| compound | space group | case | functional | result |
|---|---|---|---|---|
| Sc2O2S | P-3m1 | -1.5% uniaxial strain along [0001] | LAK | theoretical smallest direct gap 3.652 eV |
| AuGaZr | F-43m | - | LMBJ | hole mass (harmonic mean over directions) 0.292 m_e |
| BeZn3S4 | P3m1 | - | DFT-HSE06 | theoretical band gap 3.9 eV |
| Cl6MnNa2Sn | R3 | - | PBEsol+SOC | net magnetic moment 0.5 μB/atom |
| Ca4O3Te | Pm-3m | - | SOGGA | volume 19 Å³/atom |
| ZrGeO4 | Pmn21 | - | DFT-HSE06 | theoretical smallest direct gap 3.780 eV |
| rock-salt tin antimonide | Fm-3m | - | HSE12s | density of states within about 0.4 eV of the Fermi level 0.343 states/eV per atom |
| body-centered cubic metallic rhodium | - | - | r2SCAN-L | density of states within about 0.2 eV of the Fermi level 1.833 states/eV per atom; mean Fermi velocity 3.699 10⁵ m/s; spin polarisation near the Fermi level -38.53 %; largest spin moment on one atom 0.608 μB; energy relative to the fcc structure 320.8 meV/atom |